Computed values

LiCaP (space group P6̄2m) by r²SCAN => computed band gap 1.78 eV
HgZn2SeTe2 (space group I-4m2) by PBE => formation energy -0.40 eV per atom
LaSb₂FeO₆ (space group R3) by PET-OMat-S (machine-learned potential) (remark: doubtful: it relaxed to a cell whose proportions differ from the given one's by over 8%; without LO-TO splitting) => highest zone-center phonon 689 cm⁻¹
ZrO₂ (zirconium oxide) (space group P4₂/nmc), -3% axial strain in the [001] direction by HSE06@PBE => computed smallest direct gap 5.825 eV; vs experiment: ZrO2 (tetragonal, P42/nmc): smallest direct gap 5.87 eV (film, nanostructure, 5 nm layers in Al2O3 nanolaminate, Al2O3 absorption subtracted, optical transmission and reflection)
Ag2P2S3Te3 (space group Cm) by HSE03 (remark: doubtful: the step to a band edge, which was taken from another method's bands, may not hold here) => computed band gap 0.62 eV
Zn₂HfSnO₆ (space group R3), (0001) in-plane biaxial strain of +2%, no out-of-plane cell relaxation by HSE06@PBE (remark: doubtful: the cells may differ in a second way, such as a distortion that only some of them made, so their differences needn't come from the stated change) => computed band gap 4.37 eV
Ga₄Te₂SeS (space group Cm) by HSE06@PBE => computed smallest direct gap 1.057 eV
Mo₃ReS₈ (space group Pmm2) by PBE+D3(BJ) => volume 17.1 Å³ per atom